Simulation summary

Crystal & Space group & Functional & Result \\
\hline
MgTiNiCu & F-43m & r²SCAN & plasma energy 4.58 eV; Fermi velocity v_F (rms) 3.76 ×10⁵ m/s; electrical resistivity times electron MFP 9.17 ×10⁻¹⁶ Ω m² \\
monoclinic Nb5V5Si6 & No. 6 & r²SCAN & plasma energy 2.03 eV; Fermi velocity v_F (rms) 1.91 ×10⁵ m/s; electrical resistivity times electron MFP 25.7 ×10⁻¹⁶ Ω m²; smallest principal plasma frequency 1.68 eV; largest principal plasma frequency 2.51 eV; electrical resistivity times electron mean free path (ρ·λ) for transport along the best axis 18.0 ×10⁻¹⁶ Ω m² \\
orthorhombic Pd8Bi2Se & No. 71 & r²SCAN & plasma energy 3.60 eV; Fermi velocity v_F (rms) 4.09 ×10⁵ m/s; electrical resistivity times electron MFP 16.9 ×10⁻¹⁶ Ω m²; smallest principal plasma frequency 2.53 eV; largest principal plasma frequency 4.20 eV; electrical resistivity times electron mean free path (ρ·λ) for transport along the best axis 13.4 ×10⁻¹⁶ Ω m² \\
Sc2ZnAl2 & C2/m & r²SCAN & plasma energy 2.32 eV; Fermi velocity v_F (rms) 2.54 ×10⁵ m/s; electrical resistivity times electron MFP 26.0 ×10⁻¹⁶ Ω m²; smallest principal plasma frequency 2.11 eV; largest principal plasma frequency 2.57 eV; electrical resistivity times electron mean free path (ρ·λ) for transport along the best axis 22.2 ×10⁻¹⁶ Ω m² \\
fcc lanthanum & - & r²SCAN & plasma energy 5.39 eV; Fermi velocity v_F (rms) 4.52 ×10⁵ m/s; electrical resistivity times electron MFP 8.12 ×10⁻¹⁶ Ω m² \\
orthorhombic Ba2Pd5In3 & No. 72 & r²SCAN & plasma energy 3.02 eV; Fermi velocity v_F (rms) 4.29 ×10⁵ m/s; electrical resistivity times electron MFP 25.4 ×10⁻¹⁶ Ω m²; smallest principal plasma frequency 2.51 eV; largest principal plasma frequency 3.37 eV; electrical resistivity times electron mean free path (ρ·λ) for transport along the best axis 22.3 ×10⁻¹⁶ Ω m² \\
Fe2Rh3Cu & P4/mmm & r²SCAN & plasma energy 5.20 eV; Fermi velocity v_F (rms) 5.92 ×10⁵ m/s; electrical resistivity times electron MFP 13.4 ×10⁻¹⁶ Ω m²; smallest principal plasma frequency 4.99 eV; largest principal plasma frequency 5.30 eV; electrical resistivity times electron mean free path (ρ·λ) for transport along the best axis 12.3 ×10⁻¹⁶ Ω m² \\
rhombohedral Sc3Co7Zn2 & No. 166 & r²SCAN & plasma energy 3.30 eV; Fermi velocity v_F (rms) 2.99 ×10⁵ m/s; electrical resistivity times electron MFP 16.1 ×10⁻¹⁶ Ω m²; smallest principal plasma frequency 3.09 eV; largest principal plasma frequency 3.68 eV; electrical resistivity times electron mean free path (ρ·λ) for transport along the best axis 15.9 ×10⁻¹⁶ Ω m² \\
orthorhombic SrLaGe3 & No. 63 & r²SCAN & plasma energy 2.97 eV; Fermi velocity v_F (rms) 4.26 ×10⁵ m/s; electrical resistivity times electron MFP 25.8 ×10⁻¹⁶ Ω m²; smallest principal plasma frequency 2.15 eV; largest principal plasma frequency 3.85 eV; electrical resistivity times electron mean free path (ρ·λ) for transport along the best axis 16.8 ×10⁻¹⁶ Ω m² \\
tetragonal KZnIn6 & No. 123 & r²SCAN & plasma energy 3.86 eV; Fermi velocity v_F (rms) 8.26 ×10⁵ m/s; electrical resistivity times electron MFP 29.8 ×10⁻¹⁶ Ω m²; smallest principal plasma frequency 2.75 eV; largest principal plasma frequency 4.31 eV; electrical resistivity times electron mean free path (ρ·λ) for transport along the best axis 24.9 ×10⁻¹⁶ Ω m² \\
rhombohedral Cr2Pd2C & No. 166 & r²SCAN & plasma energy 3.35 eV; Fermi velocity v_F (rms) 2.73 ×10⁵ m/s; electrical resistivity times electron MFP 13.4 ×10⁻¹⁶ Ω m²; smallest principal plasma frequency 1.71 eV; largest principal plasma frequency 3.92 eV; electrical resistivity times electron mean free path (ρ·λ) for transport along the best axis 9.98 ×10⁻¹⁶ Ω m² \\
HfZrIr6 & P4/mmm & r²SCAN & plasma energy 5.85 eV; Fermi velocity v_F (rms) 5.61 ×10⁵ m/s; electrical resistivity times electron MFP 8.76 ×10⁻¹⁶ Ω m²; smallest principal plasma frequency 5.78 eV; largest principal plasma frequency 6.00 eV; electrical resistivity times electron mean free path (ρ·λ) for transport along the best axis 8.41 ×10⁻¹⁶ Ω m² \\
tetragonal Sc5PdIn4 & No. 123 & r²SCAN & plasma energy 3.79 eV; Fermi velocity v_F (rms) 4.42 ×10⁵ m/s; electrical resistivity times electron MFP 16.8 ×10⁻¹⁶ Ω m²; smallest principal plasma frequency 3.40 eV; largest principal plasma frequency 3.97 eV; electrical resistivity times electron mean free path (ρ·λ) for transport along the best axis 15.0 ×10⁻¹⁶ Ω m² \\
Sr4ZnIn3 & P4/mmm & r²SCAN & plasma energy 4.81 eV; Fermi velocity v_F (rms) 7.35 ×10⁵ m/s; electrical resistivity times electron MFP 16.6 ×10⁻¹⁶ Ω m²; smallest principal plasma frequency 3.97 eV; largest principal plasma frequency 5.18 eV; electrical resistivity times electron mean free path (ρ·λ) for transport along the best axis 14.2 ×10⁻¹⁶ Ω m² \\
monoclinic Cr3GaN & No. 11 & r²SCAN & plasma energy 1.20 eV; Fermi velocity v_F (rms) 1.93 ×10⁵ m/s; electrical resistivity times electron MFP 70.0 ×10⁻¹⁶ Ω m²; smallest principal plasma frequency 0.99 eV; largest principal plasma frequency 1.31 eV; electrical resistivity times electron mean free path (ρ·λ) for transport along the best axis 60.6 ×10⁻¹⁶ Ω m² \\
tetragonal Au5InSi & No. 123 & r²SCAN & plasma energy 7.25 eV; Fermi velocity v_F (rms) 11.2 ×10⁵ m/s; electrical resistivity times electron MFP 10.8 ×10⁻¹⁶ Ω m²; smallest principal plasma frequency 6.89 eV; largest principal plasma frequency 7.43 eV; electrical resistivity times electron mean free path (ρ·λ) for transport along the best axis 10.3 ×10⁻¹⁶ Ω m² \\
monoclinic Tl2Po5 & No. 12 & r2SCAN+rVV10 & plasma energy 3.68 eV; Fermi velocity v_F (rms) 7.12 ×10⁵ m/s; electrical resistivity times electron MFP 28.8 ×10⁻¹⁶ Ω m²; smallest principal plasma frequency 2.42 eV; largest principal plasma frequency 5.23 eV; electrical resistivity times electron mean free path (ρ·λ) for transport along the best axis 16.9 ×10⁻¹⁶ Ω m² \\
tetragonal MgNiRh2 & No. 123 & r²SCAN & plasma energy 4.47 eV; Fermi velocity v_F (rms) 4.16 ×10⁵ m/s; electrical resistivity times electron MFP 11.0 ×10⁻¹⁶ Ω m²; smallest principal plasma frequency 4.45 eV; largest principal plasma frequency 4.52 eV; electrical resistivity times electron mean free path (ρ·λ) for transport along the best axis 10.9 ×10⁻¹⁶ Ω m² \\
rhombohedral CuNiF2 & No. 166 & r2SCAN+U+rVV10 & plasma energy 3.80 eV; Fermi velocity v_F (rms) 9.42 ×10⁵ m/s; electrical resistivity times electron MFP 31.9 ×10⁻¹⁶ Ω m²; smallest principal plasma frequency 0.16 eV; largest principal plasma frequency 4.66 eV; electrical resistivity times electron mean free path (ρ·λ) for transport along the best axis 21.3 ×10⁻¹⁶ Ω m² \\
tetragonal Ti3WIr2 & No. 123 & r²SCAN & plasma energy 3.84 eV; Fermi velocity v_F (rms) 3.86 ×10⁵ m/s; electrical resistivity times electron MFP 13.6 ×10⁻¹⁶ Ω m²; smallest principal plasma frequency 2.81 eV; largest principal plasma frequency 4.26 eV; electrical resistivity times electron mean free path (ρ·λ) for transport along the best axis 10.7 ×10⁻¹⁶ Ω m² \\
trigonal LiPbMnCl6 & No. 163 & r2SCAN+U & plasma energy 0.75 eV; Fermi velocity v_F (rms) 1.14 ×10⁵ m/s; electrical resistivity times electron MFP 111 ×10⁻¹⁶ Ω m²; smallest principal plasma frequency 0.65 eV; largest principal plasma frequency 0.92 eV; electrical resistivity times electron mean free path (ρ·λ) for transport along the best axis 74.7 ×10⁻¹⁶ Ω m² \\
tetragonal SrNi4Si4 & No. 137 & r²SCAN & plasma energy 3.52 eV; Fermi velocity v_F (rms) 4.34 ×10⁵ m/s; electrical resistivity times electron MFP 18.5 ×10⁻¹⁶ Ω m²; smallest principal plasma frequency 3.06 eV; largest principal plasma frequency 3.73 eV; electrical resistivity times electron mean free path (ρ·λ) for transport along the best axis 16.5 ×10⁻¹⁶ Ω m² \\
monoclinic W2Mo5 & No. 12 & r²SCAN & plasma energy 7.45 eV; Fermi velocity v_F (rms) 8.23 ×10⁵ m/s; electrical resistivity times electron MFP 7.79 ×10⁻¹⁶ Ω m²; smallest principal plasma frequency 7.29 eV; largest principal plasma frequency 7.55 eV; electrical resistivity times electron mean free path (ρ·λ) for transport along the best axis 7.62 ×10⁻¹⁶ Ω m² \\
MgZn3 & R-3m & r²SCAN & plasma energy 6.00 eV; Fermi velocity v_F (rms) 9.35 ×10⁵ m/s; electrical resistivity times electron MFP 14.1 ×10⁻¹⁶ Ω m²; smallest principal plasma frequency 5.87 eV; largest principal plasma frequency 6.24 eV; electrical resistivity times electron mean free path (ρ·λ) for transport along the best axis 13.5 ×10⁻¹⁶ Ω m² \\